DFT results

With r2SCAN, we obtain for Na2CrO4·4H2O (P2_1/c) an electron effective mass in a direction tilted 7 degrees from the a axis of 28 m_e and an effective electron mass at 7° to the ab-plane normal of 42 m_e.